First-principles data

* aqueous reaction H2O + H14OSi9 (SMILES O[Si]12[SiH2][SiH]3[SiH2][SiH]([SiH2][SiH]1[SiH2]3)[SiH2]2) → H16O2Si9 (SMILES O[Si]1(O)[SiH2][SiH]2[SiH2][SiH2][SiH2][SiH]([SiH2]2)[SiH2]1), 1 molar in pure water, molecules treated as undissociated, explicit solvent omitted: ωB97M-V/C-PCM//B3LYP-D4 (remark: checked against only a few measurements) free-energy change ΔG from reactants to products at 25 °C -78.6 kJ/mol
* the aqueous reaction H3PO4 + [BF2(OH)(OSiH3)]⁻ → [P(O)(OH)2(OBF2(OH))]⁻ + SiH3(OH), undissociated molecules at 1 mol/L in pure water, no explicit solvent: DLPNO-CCSD(T)/CBS//B3LYP-D4 plus ωB97M-V/SMD solvation (remark: checked against only a few measurements) free-energy change ΔG from reactants to products at 25 °C -23.7 kJ/mol
* aqueous reaction HF + [Si(OH)3(OAl(OH)3)]⁻ → Si(OH)4 + [AlF(OH)3]⁻, 1 molar in pure water, molecules treated as undissociated, explicit solvent omitted: LC-ωPBE-D3(BJ)/SMD//B3LYP-D4 (remark: checked against only a few measurements; the continuum hydrates HF too weakly; continuum solvation is poor at so high a charge) free-energy change ΔG from reactants to products at 25 °C -41.2 kJ/mol
* aqueous reaction CH3C(O)OOH + H16Si10 (SMILES [SiH2]1[SiH]2[SiH2][SiH]3[SiH2][SiH]1[SiH2][SiH]([SiH2]2)[SiH2]3) → CH3COOH + H16OSi10 (SMILES O1[SiH2][SiH]2[SiH2][SiH]3[SiH2][SiH]1[SiH2][SiH]([SiH2]2)[SiH2]3), 1 molar in pure water, molecules treated as undissociated, explicit solvent omitted: DLPNO-CCSD(T)/CBS//B3LYP-D4 plus ωB97M-V/SMD solvation (remark: checked against only a few measurements) free-energy change ΔG from reactants to products at 25 °C -468.9 kJ/mol
* aqueous transformation of the reactants H₂O₂ and In(OH)₂(OGa(OH)₂(H₂O))(H₂O) into the products In(OH)₂(OOH)(H₂O) and Ga(OH)₃(H₂O), 1 molar in pure water, molecules treated as undissociated, explicit solvent omitted: PBE0-D3(BJ)/SMD//B3LYP-D4 (remark: checked against only a few measurements) free-energy change ΔG from reactants to products at 25 °C 49.6 kJ/mol
* process B(OH)₂(OB(OH)₂) + H₂O → B(OH)₃ + B(OH)₃ under aqueous conditions, 1 molar in pure water, molecules treated as undissociated, explicit solvent omitted: LC-ωPBE-D3(BJ)/SMD//B3LYP-D4 (remark: checked against only a few measurements) free-energy change ΔG from reactants to products at 25 °C -20.3 kJ/mol
* reaction of H₂O₂ with SiH₃(GeH₃) in water to give H₂O and GeH₂(OH)(SiH₃), 1 molar in pure water, molecules treated as undissociated, explicit solvent omitted: ωB97M-V/C-PCM//B3LYP-D4 (remark: checked against only a few measurements) free-energy change ΔG from reactants to products at 25 °C -344.6 kJ/mol
* aqueous reaction HF + [BF2(OH)(OSiH3)]⁻ → [BF3(OH)]⁻ + SiH3(OH), 1 molar in pure water, molecules treated as undissociated, explicit solvent omitted: r2SCAN-D4/SMD//B3LYP-D4 (remark: ωB97M-V favors borates' fluorination far too much, to judge by measurements; the continuum hydrates HF too weakly; continuum solvation is poor at so high a charge) free-energy change ΔG from reactants to products at 25 °C -47.3 kJ/mol
* the aqueous reaction H2O + GeH2F(GeH3) → GeH4 + GeH2F(OH), undissociated molecules at 1 mol/L in pure water, no explicit solvent: DLPNO-CCSD(T)/CBS//B3LYP-D4 plus ωB97M-V/SMD solvation (remark: checked against only a few measurements) free-energy change ΔG from reactants to products at 25 °C -12.3 kJ/mol
* reaction of HF with SiH₄ in water to give SiH₃F and H₂, 1 molar in pure water, molecules treated as undissociated, explicit solvent omitted: r2SCAN-D4/SMD//B3LYP-D4 (remark: checked against only a few measurements; the continuum hydrates HF too weakly) free-energy change ΔG from reactants to products at 25 °C -92.1 kJ/mol
* conversion of H₃PO₄ and Si(OH)₂(SiH₃)₂ to Si(OH)₂(SiH₃)(OP(O)(OH)₂) and SiH₄ in aqueous medium, 1 molar in pure water, molecules treated as undissociated, explicit solvent omitted: DLPNO-CCSD(T)/CBS//B3LYP-D4 plus ωB97M-V/SMD solvation (remark: checked against only a few measurements) free-energy change ΔG from reactants to products at 25 °C -121.8 kJ/mol
* reaction of CH₃C(O)OOH with Si(SiH₃)₂(OSiH₃)₂ in water to give CH₃COOH and Si(SiH₃)(OSiH₃)₃, 1 molar in pure water, molecules treated as undissociated, explicit solvent omitted: DLPNO-CCSD(T)/CBS//B3LYP-D4 plus ωB97M-V/SMD solvation (remark: checked against only a few measurements) free-energy change ΔG from reactants to products at 25 °C -558.9 kJ/mol
* the aqueous reaction Si(OH)2(OSiH3)(CH=CH2) + H3PO4 → Si(OH)2(CH=CH2)(OP(O)(OH)2) + SiH3(OH), undissociated molecules at 1 mol/L in pure water, no explicit solvent: PBE0-D3(BJ)/SMD//B3LYP-D4 (remark: checked against only a few measurements) free-energy change ΔG from reactants to products at 25 °C 9.1 kJ/mol
* the aqueous reaction NH3 + SiH2(SiH3)2 → SiH(NH2)(SiH3)2 + H2, undissociated molecules at 1 mol/L in pure water, no explicit solvent: ωB97M-V/SMD//B3LYP-D4 (remark: checked against only a few measurements) free-energy change ΔG from reactants to products at 25 °C -5.5 kJ/mol, reaction energy (electronic, no ZPE or thermal corrections) -1.7 kJ/mol
* the aqueous reaction H2O2 + SiH(OH)(GeH3)2 → H2O + SiH(OH)(GeH3)(OGeH3), undissociated molecules at 1 mol/L in pure water, no explicit solvent: r2SCAN-D4/SMD//B3LYP-D4 (remark: checked against only a few measurements) free-energy change ΔG from reactants to products at 25 °C -444.5 kJ/mol
* aqueous-phase reaction H₂O + Si(CH₃)₃(NHSi(NH₂)₃) → Si(CH₃)₃(NH₂) + Si(OH)(NH₂)₃, 1 molar in pure water, molecules treated as undissociated, explicit solvent omitted: ωB97M-V/SMD//B3LYP-D4 (remark: checked against only a few measurements) free-energy change ΔG from reactants to products at 25 °C -42.0 kJ/mol, reaction energy (electronic, no ZPE or thermal corrections) -22.6 kJ/mol